First-principles data

At the rigid-ion Morse (force field) level, MgSc2GeO6 [P-3m1] (-0.8% biaxial strain in the (0001) plane) shows an energy relative to the unstrained cell of 1.313 meV/atom and a mean in-plane stress, positive in tension of -2.190 GPa.